First-principles data

Crystal	Symmetry	System	Functional	Result	experiment
TlAsS2	P1	no spin	r2SCAN+rVV10	calculated density 5.49 g cm⁻³; cohesion energy 3.18 eV atom⁻¹	TlAsS2 (phase not stated): density 5.53 g/cm³
SrPd2AuZn2	Cmmm, no. 65	-	r2SCAN	calculated density 9.29 g cm⁻³; cohesion energy 3.35 eV atom⁻¹; density of states at the Fermi level 0.374 per eV per atom	-
LuAcS3	Cmcm, no. 63	-	r2SCAN+rVV10	calculated density 6.76 g cm⁻³; signed distance to the hull of all other phases (positive above) 10 meV atom⁻¹; cohesion energy 6.02 eV atom⁻¹	-
lithium nickel oxide	C2/c, no. 15	-	r2SCAN	calculated density 4.84 g cm⁻³; signed distance to the hull of all other phases (positive above) 11 meV atom⁻¹; cohesion energy 4.52 eV atom⁻¹	LiNiO2 (R-3m): density 4.78 g/cm³
Li2PdCl4	I4/mmm	-	r2SCAN+rVV10	calculated density 3.40 g cm⁻³; cohesion energy 3.33 eV atom⁻¹	-
Li2CrF4	Immm, no. 71	-	r2SCAN+U	calculated density 2.77 g cm⁻³	-
Au2CdIn2Bi	R3m, no. 160	-	r2SCAN	calculated density 10.50 g cm⁻³; signed distance to the hull of all other phases (positive above) 44 meV atom⁻¹; cohesion energy 2.68 eV atom⁻¹; density of states at the Fermi level 0.417 per eV per atom	-
Y3Mg13	Im-3m, no. 229	-	PBE	calculated density 2.42 g cm⁻³; signed distance to the hull of all other phases (positive above) 27 meV atom⁻¹; cohesion energy 2.04 eV atom⁻¹; density of states at the Fermi level 0.80 per eV per atom	-